First-principles data

zinc-blende Si₀.₅Ge₀.₅ in F4̄3m, complex of carbon incorporated on the silicon sublattice and a hydrogen interstitial, an ordered alloy, charge 0, spin 1/2, about C3v symmetry, nucleus: Ge with 4 Si at 2.40 to 2.41 Å, 3.92 Å from the atom with the most spin, mean of 6 alike; r2SCAN on HSE06 geometries (remark: the isotropic part lacks core polarization); a_iso(⁷³Ge) -3.40 MHz; ⁷³Ge axial hyperfine parameter b (defined by A∥ = a + 2b) -0.21 MHz
amorphous Si3N4 with 4.3 NH2 and 4.3 NH per nm², reaction [C4H10O3Si]H* + HfCl4 → [C4H10O3Si]HfCl3* + HCl at a full inhibitor layer of butyltrihydroxysilane (bound by Si(nBu)(OH)3 + NH2* → SiC4H11O3* + NH3; 3.4 per nm²), 1.16 nm² cell, gas at 10 Pa; transition-state theory on r2SCAN+rVV10 (remark: not checked against measurements; from a constrained structure, not a true saddle; its edge-sharing tetrahedra may be unusually reactive; one patch of a glass that a learned potential made; the slab has a lower form; the top may be a constrained point on the way into the layer; with estimated vibrations); log₁₀ of the net reaction rate per surface site (s⁻¹) at 150 °C, side reactions ignored 3.7; log₁₀ of the net reaction rate per surface site (s⁻¹) at 250 °C, side reactions ignored 3.0; log₁₀ of the net reaction rate per surface site (s⁻¹) at 350 °C, side reactions ignored 2.4
wurtzite-structure AlN containing 8.33 at.% zinc and 8.33 at.% silicon relative to total cations, (0001)-oriented film at -3% biaxial strain, single Al₄₀Zn₄Si₄N₄₈ special quasirandom structure, lowest unconstrained polarization-switching path found for 48 formula units; LDA (remark: not checked against measurements); polarization switching barrier 100.4 meV per formula unit
a single Ir adatom on Ir(111) with a quarter monolayer of N; r2SCAN+rVV10 (remark: the added element's arrangement is assumed); nearest-neighbor N distance at the saddle point of the minimum-barrier hop 1.87 angstrom; h_TS of the easiest hop (zero at the clean surface's outermost atom) 0.94 angstrom; Bader charge at the saddle point of the lowest-barrier hop 0.30 e; size of the adatom's Hirshfeld spin moment at the activated state of the easiest hop 0.00 μB
pristine ruthenium (0001) substrate, N atom (bonded to 3 C, and to Ru of the surface) of intact adsorbed NMe3, 0.99 nm⁻² coverage; PBEsol ΔSCF on r2SCAN+rVV10 geometries (remark: not checked against measurements); core-level N 1s binding-energy shift (relative to N bonded to 3 C in gaseous NMe3, after adding the adsorbate-free surface's work function) 0.47 eV
bare TiN(100), C atom (bonded to H and 2 C) of intact adsorbed hexafluoroacetylacetone (enol), coverage 0.86 per nm²; r2SCAN+rVV10 (remark: at best metastable, as a reacted form is lower); d_C-H 1.08 angstrom; minimum C–C bond length 1.37 angstrom; maximum C–C bond length 1.46 angstrom; vertical offset Δz from the highest non-H atom of the pre-adsorption surface 2.5 angstrom
clean (110) surface of tungsten, reaction Hf(NMe2)4 → Hf(NMe2)3* + NMe2* (Hf(NMe2)4 = tetrakis(dimethylamido)hafnium) at a full inhibitor layer of pyrrole (bound by pyrrole → C4H4N* + ½ H2; 4.7 per nm²), less one molecule per cell,, 1.48 nm² surface unit cell, gas-phase pressure of 10 Pa; transition-state theory on rev-vdW-DF2//r2SCAN+rVV10 (remark: not checked against measurements; with estimated vibrations); log10 of the rate constant from the adsorbed state in s⁻¹ at 250 °C -8.6
*CH₂CO → *CHCO + *H over Rh(111); rev-vdW-DF2 (remark: not checked against measurements); reaction energy relative to isolated adsorbed species, without coadsorbate interactions -0.17 eV
amorphous Al2O3 on β-Ga2O3(-201), Ga atom (bonded to 1 H at 1.74 Å and 3 O at 1.79 to 1.82 Å; bonded to the added H; 0.6 Å into the β-Ga2O3 from the interface) at an O vacancy with added H (charge +1; 1.0 Å into the β-Ga2O3 from the interface) in a stack; HSE (remark: one small model of the interface; the glass has partly ordered); Ga IAO charge (ground state) 1.06 e
α-cristobalite SiO₂(101) surface with 4.9 single silanol groups per nm², surface O atom (bonded to Si, and to Ru of the adsorbate; accepting an H bond from O; 0.4 Å below the adsorbate-free surface's top heavy atom) beside the adsorbed product of the step O-H* + RuCp2 → O-Ru(C5H5)* + CpH, 0.61 nm⁻² coverage; r2SCAN ΔSCF on r2SCAN+rVV10 geometries (remark: its lab check passed, but had no case like this; the product may have lower forms); O 1s core-level binding energy (CLBE, from the surface's pre-adsorption vacuum level, aligned to one measured peak) 535.81 eV; O 1s BE shift from the substrate signal -2.16 eV; initial-state term of ΔE_B(O 1s) relative to the substrate line -1.29 eV; relaxation contribution to the O 1s chemical shift with respect to the substrate peak -0.87 eV
interstitial H near the interface of HfO2 on Si(001), 7.9 Å into the Si from interface 2, the lower (001) face of Si against HfO2, bonded to 2 Si at charge +1, bonded to 1 Si at charge -1; HSE (remark: one site in one model; its depth differs with its charge; this method missed its lab check); E_t − E_v (+1/-1), Si 0.81 eV; E_C − E_t (+1/-1, Si) 0.32 eV; thermodynamic charge-state transition energy (+1/-1) measured from the valence band top of amorphous HfO₂ 3.58 eV; depth of the (+1/-1) defect level below the conduction band edge of amorphous HfO₂ 1.97 eV
tetragonal (P42/nmc) HfO2 with Al on 6.25% of the cation sites and compensating vacancies on 1.56% of the O sites, clamped to the polar phase's (111) plane at +1% biaxial strain, in its own lowest orientation, one quasi-random Hf30Al2O63 cell; LDA (remark: the same calculation in r2SCAN+rVV10 missed its lab check; the tetragonal cell is distorted, and is tetragonal only on average); energy referenced to the polar Pca21 film 25.1 meV per formula unit
the aqueous cleavage of the Si-Cl bond of Si(SiH3)3-Cl (a cluster model of silicon after a halogen's etch) by water (helped by F⁻), 3 further explicit waters, etchant at 1 mol/L, direct path with no adduct; ωB97M-V/C-PCM//B3LYP-D4 (remark: this method missed its lab check; rough, as its top isn't a saddle); free energy of activation ΔG_act (25 °C, max. rise from reactants or any prior minimum, even off-path) 71.5 kJ mol⁻¹; lg(k/s⁻¹) per bond from Eyring theory at 25 °C and c(etchant) = 1 mol/L 0.3
amorphous AlN network, reaction Al-N + H2O → Al-OH + H-N of one molecule with one Al-N bond, for one representative 1.87 Å Al–N bond, attacked Al coordinated by 4 N, leaving N by 3 Al, at 110° and 114° to the breaking bond; r2SCAN+rVV10 (remark: this method missed its lab check on reaction energies; a learned potential made the glass; other bonds change too; the search is unsure in glasses with a metal; the molecule falls apart with no barrier; the attacked bond doesn't fully break); product-state energy with the free molecule plus empty glass as the zero of energy (negative = more stable) -0.06 eV
amorphous In-Ga oxide (In:Ga = 1:1), O atom (bonded to 1 In and 2 Ga; 2.87 Å from the defect) at an O vacancy (charge 0; the missing O was bonded to 1 In and 3 Ga; nearest metals In at 1.5 Å, Ga at 1.6 Å, Ga at 2.7 Å, Ga at 2.7 Å and Ga at 3.1 Å); r²SCAN (remark: such values missed their lab check; a learned potential made the glass; includes a lasting rearrangement of the glass); ¹⁷O C_Q 4.90 MHz; EFG tensor asymmetry 0.51
SiF-Si + HF₂⁻ reaction in water (Si–Si cleavage below the dimer, H-capped Si9 cluster of Si(100)), 3 additional explicit water molecules, 1 M etchant, associative mechanism; PBE0-D3(BJ)/SMD//B3LYP-D4 (remark: this method missed its lab check; no saddle was found, so a constrained structure stands in for it; in ωB97M-V/SMD it lies below a neighboring minimum, so is no barrier from that side); ΔG_TS2 (Si-Si breaking, T = 25 °C, relative to the free reactants) 70.3 kJ mol⁻¹